DFT results

compound, symmetry, system, functional, remark, result, measured
Mg2ZrN2, P-3m1, -, r²SCAN+SOC, -, density of states within about 0.2 eV of the Fermi level 0.230 states/eV per atom, -
ordered ZnS0.75Se0.25, Pmm2, -, PET-MAD-S 1.6 (machine-learned potential), -, formation energy -0.98 eV per atom, -
BaTiN2, I-42d, at 10 GPa, DD-r²SCANH, -, theoretical smallest direct gap 3.098 eV, -
rock-salt MgSe, Fm-3m, -, WC, -, theoretical band gap 1.78 eV, "MgSe (zinc blende, F-43m): band gap = 4.05 eV (300 K)"
V9Ti2Re, Cmmm, -, HSE03, -, theoretical band gap 0.00 eV, -
LiBr2, P-1, -, HSE06, -, theoretical band gap 3.12 eV, -
Cu2Sc2SO3, Cm, -, SevenNet-0 (machine-learned potential), -, lowest optical phonon at the zone centre (negative if imaginary) 66.92 cm⁻¹, -
Rb2HgSe, Fm-3m, -, SevenNet-0 (machine-learned potential), -, lowest optical phonon at the zone centre (negative if imaginary) 39.29 cm⁻¹, -
monoclinic HfO2, -, under uniaxial strain of -1.2% in the [100] direction, r²SCAN, -, lowest optical phonon at the zone centre (negative if imaginary) 123.7 cm⁻¹; mean lattice thermal conductivity at 300 K 13.23 W/(m K); mean lattice thermal conductivity at 300 K with a single isotope of each element 13.29 W/(m K), "unstrained HfO2 (monoclinic, P21/c): thermal conductivity = 1.14 W/(m K)"
Rb3Ag3Sb2, R-3m, on the lattice of Cs3Ag3Sb2, PBEsol, without LO-TO splitting, highest zone-center phonon frequency 193 cm⁻¹, -
HfZr2Ti3Al6, C2/m, -, rMS-RPBEl, -, volume 17.8 Å³ per atom, -
VIr3, Pm-3m, "+3% [001] uniaxial strain, lateral dimensions fixed", PBEsol, without LO-TO splitting, highest zone-center phonon frequency 177 cm⁻¹, -
SrRuNi, Imma, -, vdW-DF3-opt1, -, density of states within about 0.2 eV of the Fermi level 0.992 states/eV per atom, -
ordered Mg0.6Zn0.4O, C2/m, (010)-plane biaxial strain: +1.5%, PBEsol, -, "energy relative to the unstrained cell 4.579 meV/atom; mean in-plane stress, positive in tension 5.055 GPa", -
TaZrC2, Pmmn, -, HSE06, -, theoretical band gap 0.00 eV, -
YInS2, R-3m, -, PBEsol, -, hole mass (harmonic mean over directions) 0.271 m_e; shear modulus (Hill average) 27.47 GPa; Young's modulus (Hill average) 69.22 GPa; elastic constant C11 85.76 GPa; elastic constant C12 23.03 GPa, -